CaZn2SeO6 (R3) by r²SCAN → static relative permittivity 16.4
Sc4N2O3 (C2/m) by PBEsol (remark: doubtful) → harmonic average of the effective mass of holes over crystal directions 2.632 mₑ